Computed values

LC-ωPBE predicts that tetragonal PbZnP2 (space group P-4m2, No. 115) (remark: doubtful) has a calculated direct band gap of 4.508 eV.